Crystal  Symmetry  Case  Functional  Remark  Result
BH<sub>2</sub>Cl* → BH<sub>2</sub>* + Cl* on Co(0001)  -  -  harmonic transition-state theory on optB88-vdW//rev-vdW-DF2  the same calculation in rev-vdW-DF2 missed its lab check on barriers  log10 k<sub>f</sub>(200 °C) in s⁻¹ 10.6; log10 k<sub>f</sub>(300 °C) in s⁻¹ 11.0; log10 k<sub>f</sub>(400 °C) in s⁻¹ 11.4; base-10 logarithm of the per-site reverse rate constant in s⁻¹ at 300 °C and unit coverages 7.8; log10 of the fraction of gas-phase collisions with the surface that lead to reaction at 300 °C 0.0
pristine W(110)  -  reaction HfCp(NMe2)3 → C11H22HfN3* + H* (by C-H scission; HfCp(NMe2)3 = (cyclopentadienyl)tris(dimethylamido)hafnium) at a full inhibitor layer of pyrrole (bound by pyrrole → C4H4N* + ½ H2; 4.7 per nm²), less one molecule per cell,, 10 Pa gas pressure, 1.48 nm² cell  transition-state theory on optB88-vdW//r2SCAN+rVV10  not checked against measurements; with estimated vibrations  log10 of the rate constant from the adsorbed state in s⁻¹ at 250 °C 0.6
amorphous In-Zn oxide (In:Zn = 5:1)  -  O atom (bonded to 2 In and 2 Zn; 3.60 Å from the defect) at an O vacancy (charge +2; the missing O was bonded to 4 In; nearest metals In at 2.1 Å, In at 2.2 Å, In at 2.4 Å, In at 2.8 Å and In at 3.6 Å)  HSE06 on r2SCAN geometries  such values missed their lab check; a learned potential made the glass  ¹⁷O C_Q -4.06 MHz
gaseous WOCl4(SMe2)  -  name: tetrachloro(dimethyl sulfide)oxotungsten  binary-encounter-Bethe (BEB) theory on Hartree-Fock orbitals with an ωB97M-V threshold  not checked against measurements; Hartree-Fock's electronic state may differ from DFT's  electron collisional ionisation rate coefficient in a Maxwellian plasma with kT_e = 2 eV 3.9e-16 m³/s; electron collisional ionisation rate coefficient in a Maxwellian plasma with kT_e = 3 eV 3.8e-15 m³/s; electron collisional ionisation rate coefficient in a Maxwellian plasma with kT_e = 5 eV 2.8e-14 m³/s; electron collisional ionisation rate coefficient in a Maxwellian plasma with kT_e = 10 eV 1.6e-13 m³/s
Ba<sub>5</sub>Pb<sub>3</sub>  I4/mcm, no. 140  relaxed using the r2SCAN functional  LAK + Boltzmann transport with a constant relaxation time  the same calculation in r2SCAN missed its lab check on Hall coefficients for a constant mean free path; the structure isn't fully relaxed; so anisotropic that a polycrystal's value can lie far from the mean  ordinary Hall effect (OHE) coefficient in a weak a-axis magnetic field at 295 K (negative for electrons) -72.3 ×10⁻¹⁰ m³/C; ordinary part of the weak-field Hall coefficient at 295 K for H//c (R<sub>H</sub> < 0 if electron-like) 96.1 ×10⁻¹⁰ m³/C; orientation-averaged normal Hall coefficient at 295 K (low field, negative for n-type conduction) -16.2 ×10⁻¹⁰ m³/C
OH-terminated α-cristobalite SiO<sub>2</sub>(101) bearing 4.9 single Si–OH groups per square nanometer  -  Hf atom (in HfI3; bonded to 3 I, and to 2 O of the surface) of the adsorbed product of the step O-H* + HfI4 → O-HfI3* + HI, 0.61 nm⁻² coverage  HSE06 ΔSCF on r2SCAN+rVV10 geometries  not checked against measurements; the product may have lower forms; less sure for a transition metal in a compound  Hf 4f7/2 chemical shift referenced to the hafnium atom bonded to 4 I in the free HfI<sub>4</sub> molecule -0.44 eV
ZrCl<sub>4</sub> on clean monoclinic HfO<sub>2</sub>(001)  -  non-dissociative adsorption, θ = 0.95 nm⁻²  HSE06-D3//r2SCAN+rVV10  not checked against measurements; partly dissociated, with a bond stretched by over 18%; the surface is metastable, as it has a lower form; a bond of the surface opens  binding energy to the surface (negative if bound) -4.71 eV
Ti<sub>2</sub>AlC  P6<sub>3</sub>/mmc, no. 194  interstitial cobalt  DFT (r2SCAN)  not checked against measurements  dissolution energy of Co, referenced to bulk Co 0.75 eV